Cl2 Cr1 F1 In1 (P4/mmm, tetragonal), spin spiral, turn angle 120° | PBEsol | highest spin magnetic moment among all atomic sites: 3.610 μB | energy relative to the ferromagnetically initialized state: 1.350 meV per Cr atom
O6 Sc2 Ti1 V1 (R3, rhombohedral) | HLE16 (remark: not the ground state) | highest spin magnetic moment among all atomic sites: 2.654 μB
NpSeO5, sheet | SOGGA | highest spin magnetic moment among all atomic sites: 1.099 μB
Co1 In1 La3 S7 (P6$_3$, hexagonal), moments aligned ferromagnetically | HSE06 | highest spin magnetic moment among all atomic sites: 1.182 μB
K2CuC2O6 (Fdd2), at 9 GPa | HSE06 | highest spin magnetic moment among all atomic sites: 0.744 μB
Ca1 Co1 O8 S2 (C2/m, monoclinic), -1% [100] uniaxial strain | HSE06 | highest spin magnetic moment among all atomic sites: 2.769 μB | strain energy: 0.455 meV atom⁻¹ | uniaxial stress σ (positive in tension): -0.782 GPa
Cd1 F6 V1 (Fm-3m, cubic), spins antiparallel between neighbouring (111) planes | HSE06 | highest spin magnetic moment among all atomic sites: 0.956 μB
Co1 Sn1 (Pm-3m, cubic), same cell size and shape as CoAl | PBEsol (remark: doubtful) | highest spin magnetic moment among all atomic sites: 0.000 μB
Bi1 Eu1 In1 Sb1 (P6/mmm, hexagonal) | PBE+U | highest spin magnetic moment among all atomic sites: 6.740 μB
Ca2 O6 Ru1 Sc1 (C2/m, monoclinic) | v2-sregTM | highest spin magnetic moment among all atomic sites: 1.980 μB
BaScRhO6 (P-31c), -3% biaxial strain in the (0001) plane, other dimensions held | HSE06 | highest spin magnetic moment among all atomic sites: 1.162 μB
Cr1 Hf1 N4 Ti2 (Cmmm, orthorhombic), +1% [010] uniaxial strain | HSE06 | highest spin magnetic moment among all atomic sites: 2.562 μB
Cr1 I6 Mn2 (C2/m, monoclinic), +1% isotropic strain within the (001) plane | r²SCAN+rVV10 | highest spin magnetic moment among all atomic sites: 4.486 μB | strain energy: 1.260 meV atom⁻¹ | mean in-plane stress σ$_∥$ (positive = tensile): 0.621 GPa
Al1 Cl6 Ni1 (C2/m, monoclinic) | r²SCAN+rVV10 | highest spin magnetic moment among all atomic sites: 0.849 μB
double perovskite La$_2$FeCoO$_6$ (R-3, rhombohedral), -1.5% [0001] uniaxial strain | r2SCAN | highest spin magnetic moment among all atomic sites: 3.929 μB | strain energy: 2.174 meV atom⁻¹ | uniaxial stress σ (positive in tension): -3.881 GPa
Rb1 S2 V1 (R-3m, rhombohedral) | r²SCAN+SOC | highest spin magnetic moment among all atomic sites: 1.882 μB | magnitude of the largest atomic orbital magnetic moment: 0.030 μB